Computed values

With r2SCAN+U+rVV10, we obtain for the (101) surface plane of Rb<sub>3</sub>Mn<sub>2</sub>Cl<sub>7</sub> (I4/mmm) (terminated by a half layer of Cl over MnCl, Cl and Rb, from the bulk band edges) an EA of 1.91 eV.
With r2SCAN, we obtain for the (001) surface of Hf7TiO16 (P-1) (ending in 2 O over HfTi, from the bulk band edges) an EA of 3.67 eV.
Calculations on the (101) surface of BaPd2O3 (I41/amd) (ending in half a plane of Pd over BaO, from the bulk band edges) with r2SCAN yield an EA of 2.05 eV.
Calculations on the (110) surface plane of α-PbO2-type TiO<sub>2</sub> (terminated by O over Ti, from the bulk band edges) with r2SCAN yield an EA of 4.58 eV. As measured, TiO2 (phase not stated) has an electron affinity of 4.8 eV (single crystal, (110) face, derived from measured work function minus bulk Fermi level depth, UPS and conductivity).
With r2SCAN, we obtain for the (001) surface plane of weberite Sr<sub>2</sub>Sb<sub>2</sub>O<sub>7</sub> (terminated by a half layer of O over a half layer of Sr<sub>2</sub>Sb<sub>2</sub>, a half layer of O and O, from the bulk band edges) an EA of 4.09 eV.
With r2SCAN, we obtain for the (110) surface plane of Ag<sub>2</sub>Al<sub>2</sub>SeS<sub>3</sub> (C2) (terminated by Ag over S and Ag, from the bulk band edges) an EA of 3.66 eV.
With HSE06, we obtain for the (012) surface plane of C<sub>7</sub>H<sub>6</sub>NNaO<sub>3</sub>S<sub>2</sub> (P2<sub>1</sub>2<sub>1</sub>2<sub>1</sub>) (terminated by O (out of NaHOS) over H, H, H, NaHS (out of NaHOS) and HO, from the bulk band edges) an EA of 3.08 eV.
With r2SCAN, we obtain for the (001) surface plane of orthorhombic perovskite PbZrO<sub>3</sub> (Pbam) (terminated by Pb<sub>2</sub>O<sub>2</sub> over O, from the bulk band edges) an EA of 1.89 eV.
Calculations on the (010) surface plane of KAuS<sub>5</sub> (Ibam) (terminated by S over 2 S and AuS<sub>2</sub>, from the bulk band edges) with r2SCAN yield an EA of 4.14 eV.
Calculations on the (103) surface of Sr2Cu2CoO2S2 (I4/mmm) (ending in Sr over Cu, from the bulk band edges) with r2SCAN yield an EA of 1.65 eV.
Calculations on the (001) surface of Sn2Te5 (C2/m) (ending in half a plane of Te over Te and Sn, from the bulk band edges) with HSE06 yield an EA of 4.41 eV.
With HSE06, we obtain for the (311) surface plane of LiZnN (F-43m) (terminated by a half layer of Li over Zn, from the bulk band edges) an EA of 1.90 eV.
With r2SCAN+rVV10, we obtain for the (001) surface plane of Bi<sub>3</sub>SbSe<sub>3</sub> (P2<sub>1</sub>/m) (terminated by BiSe<sub>2</sub> over 2 Bi, from the bulk band edges) an EA of 4.53 eV.
Calculations on the (110) surface of C (Fd-3m) (ending in C over C, from the bulk band edges) with r2SCAN yield an EA of 2.04 eV. Measurements on the (110) surface of C (Fd-3m) find an electron affinity of 1.4 eV (diamond, single crystal, (110) face, oxygen-terminated surface, UPS).
With HSE06, we obtain for the (21-30) surface plane of MgZn<sub>7</sub>O<sub>8</sub> (P3m1) (terminated by a half layer of Zn<sub>2</sub>O<sub>2</sub> over a half layer of Zn<sub>2</sub>O<sub>2</sub>, a half layer of Zn<sub>2</sub>O<sub>2</sub>, MgO (out of MgZnO<sub>2</sub>) and Zn<sub>2</sub>O<sub>2</sub>, from the bulk band edges) an EA of 4.25 eV.
With HSE06, we obtain for the (001) surface plane of C<sub>12</sub>H<sub>24</sub>MgO<sub>2</sub> (P-1) (terminated by H over H<sub>2</sub>C, from the bulk band edges) an EA of -0.21 eV.
With r2SCAN+rVV10, we obtain for the (110) surface plane of C<sub>6</sub>H<sub>2</sub>Cl<sub>4</sub>InN<sub>2</sub>S<sub>4</sub> (Cmcm) (terminated by Cl (out of N<sub>2</sub>H<sub>2</sub>Cl) over 2 Cl (out of S<sub>2</sub>Cl<sub>2</sub>), In, 2 S (out of S<sub>2</sub>Cl<sub>2</sub>), N<sub>2</sub>H<sub>2</sub> (out of N<sub>2</sub>H<sub>2</sub>Cl) and C<sub>4</sub>Cl, from the bulk band edges) an EA of 6.28 eV.
With r2SCAN+rVV10, we obtain for the (010) surface plane of Zn<sub>3</sub>Te<sub>2</sub>Se (Cc) (terminated by Zn<sub>2</sub>TeSe over Zn, from the bulk band edges) an EA of 3.76 eV.
Calculations on the (100) surface plane of SiO<sub>2</sub> (C2/c) (terminated by SiO over O, from the bulk band edges) with r2SCAN yield an EA of 3.60 eV. In the lab, SiO2 (phase not stated) shows an electron affinity of 0.9 eV.
Calculations on the (001) surface plane of Sr<sub>2</sub>BiGaO<sub>6</sub> (I4/m) (terminated by Sr<sub>2</sub>O<sub>2</sub> over BiGaO<sub>4</sub>, from the bulk band edges) with HSE06 yield an EA of 3.20 eV.
With r2SCAN+rVV10, we obtain for the (001) surface of CuGa4AlTe8 (P-42m) (ending in half a plane of Cu over 2 Te, from the bulk band edges) an EA of 4.49 eV.
With HSE06, we obtain for the (110) surface plane of Mg<sub>4</sub>MnTe<sub>4</sub>Se (I-4) (terminated by a half layer of Mn over Te, from the bulk band edges) an EA of 4.03 eV.
With HSE06, we obtain for the (001) surface plane of MnPO<sub>4</sub>·H<sub>2</sub>O (C2/c) (terminated by a half layer of Mn over O, from the bulk band edges) an EA of 4.64 eV.
With r2SCAN, we obtain for the (001) surface of Zn2MoO4(SeO3) (P21) (ending in ZnO over O, from the bulk band edges) an EA of 3.75 eV.
With HSE06, we obtain for the (010) surface plane of CaFeGaO<sub>4</sub> (Cmcm) (terminated by a half layer of O over FeGa, from the bulk band edges) an EA of 4.68 eV.
Calculations on the (310) surface plane of Sr<sub>2</sub>YCu<sub>2</sub>GaO<sub>7</sub> (Ima2) (terminated by Cu over Ga, from the bulk band edges) with r2SCAN yield an EA of 3.88 eV.
With HSE06, we obtain for the (102) surface plane of AgCuIn<sub>2</sub>S<sub>4</sub> (I-4) (terminated by AgCuIn<sub>2</sub>S<sub>3</sub> over S, from the bulk band edges) an EA of 4.82 eV.
With HSE06, we obtain for the (101) surface plane of Sr<sub>5</sub>As<sub>2</sub>OS (P4/mmm) (terminated by a half layer of Sr<sub>2</sub>O over Sr, from the bulk band edges) an EA of 0.77 eV.
Calculations on the (101) surface plane of Ga<sub>2</sub>TeSe<sub>4</sub> (I4/m) (terminated by Se over Ga, from the bulk band edges) with HSE06 yield an EA of 3.86 eV.
Calculations on the (10-11) surface plane of La<sub>2</sub>FeAlO<sub>6</sub> (R-3) (terminated by O over a half layer of Al and LaO, from the bulk band edges) with r2SCAN+U yield an EA of 3.64 eV.
Calculations on the (011) surface plane of BaPr<sub>2</sub>NiO<sub>5</sub> (Immm) (terminated by a half layer of Ba over O, from the bulk band edges) with r2SCAN+U (remark: 4f levels left out) yield an EA of 0.55 eV.
Calculations on the (101) surface plane of BaMoO<sub>4</sub> (I4<sub>1</sub>/amd) (terminated by Ba over 2 O, from the bulk band edges) with HSE06 yield an EA of 1.18 eV.